SiC (space group P63/mmc)
functional: non-SCC DFTB (tight binding)
energy relative to the R3m phase: 1117 meV per atom